Calculated properties

bare ZnS(110) of the F4̄3m zinc-blende polymorph, etch step *SH + *SH → *S + H2S(g) (H2S forming from SH and a neighbouring SH; once the site has reacted with 2 HBr), 1.22 nm^2 surface supercell / ωB97M-V//r²SCAN+rVV10 (remark: not checked against measurements; a better way to the gas may need less) / product desorption energy: 0.92 eV
CH3NC(CH3)NCH adsorbed on Al-terminated NiAl(100) / rev-vdW-DF2 / smallest bond length between C of the adsorbate and Al of the surface: 2.01 Å / smallest bond length between N of the adsorbate and Al of the surface: 1.97 Å / length of the longest C-N bond within the adsorbed species: 1.50 Å / C–C bond distance in the adsorbate: 1.49 Å
O diffusion along the coincidence interface between Ir (111) and the N-terminated (0001) face of WC-type TaN, 16:13 heterointerface supercell, azimuthal angle 13.9°, misfit strain of 2.7% and 2.7% accommodated in TaN / r²SCAN (remark: this method missed its lab check; an idealized interface; metastable, as the host can rebuild around the defect; some host atoms leave their sites in the lowest form) / Em of interstitial O along [-101]: 1.67 eV / Em of interstitial O along [1-21]: 1.67 eV
amorphous Ga-Zn-O with Ga:Zn = 2:1, O atom (bonded to 2 Ga and 1 Zn at 1.85 to 1.94 Å), quenched structure 3, no defects / HSE06 on r²SCAN geometries (remark: such values missed their lab check; a learned potential made the glass) / oxygen-17 quadrupolar coupling C_Q: 5.80 MHz
amorphous Ga-Zn-O with Ga:Zn = 5:1, O atom (bonded to 2 Ga; 2.71 Å from the defect) at an O vacancy (charge 0; the missing O was bonded to 3 Ga; nearest metals Ga at 1.4 Å, Ga at 1.6 Å, Ga at 2.0 Å, Ga at 2.8 Å and Zn at 3.1 Å) / r²SCAN (remark: such values missed their lab check; a learned potential made the glass; the sign means little, as η is near 1) / oxygen-17 quadrupolar coupling C_Q: -4.31 MHz / asymmetry ηQ of the quadrupole coupling tensor: 0.96
intermediate of the gas-phase reaction Hf(N(CH3)2)4 + Si(NH2)4 → Hf(N(CH3)2)3(NH2) + Si(NH2)3(N(CH3)2), singlet, with both the old and the new bonds; second reactant: a molecular model of an amino group; surface modeled: silicon nitride / r²SCAN-D4//ωB97X-D3(BJ) (remark: not checked against measurements) / ΔH_298 with respect to the isolated reactants: -64.0 kJ/mol
silicon monovacancy near the interface of Al2O3 with the (001) face of silicon, 4.6 Å into the Si from interface 2, the lower (001) face of Si against Al2O3, at a site bonded to 4 Si / HISS (remark: one site in one model; a nearby site is lower; a lower state of another sort isn't counted; not converged with the cell's size; the same calculation in HSE06 missed its lab check) / effective U for charge state -1: 0.30 eV / effective U for charge state -2: 0.61 eV
Ir(111) with no preadsorbed species, band of the in-plane vibration of H bonded to three Ir (the highest in wavenumber of 3 such; 2 modes per cell) at the reacting site after the step SiH3* → SiH2* + H* (earlier: SiH4 dissociates at its bond to H), supercell cross-section 1.0 nm² / r²SCAN+rVV10 (remark: one H had left the Si atom beforehand, which the equation doesn't show; the product may have lower forms) / weight of the assigned motion in the band: 73 %